Computed values

Compound, Symmetry, Case, Functional, Remark, Result
BiSnSbTe4, -, "nanosheet, uniaxially strained in-plane by +3%, normal to a shortest lattice vector", LAK, doubtful, E_vac − E_VBM 5.04 eV
AuScF4, R-3m, -, rSCAN, -, calculated min. direct gap 1.114 eV